First-principles data

Compound  Symmetry  System  Theory  Mean distance to the nearest neighbour [Å]  Distance between the film's outermost nuclei [Å]  Shortest distance between two atoms [Å]
CaNiSb2 (100)  P4/nmm  film thickness 6.5 Å  r²SCAN  2.775  4.777  2.452
AuO (110)  I41/a  film thickness 9.6 Å  r²SCAN  2.006  8.922  1.920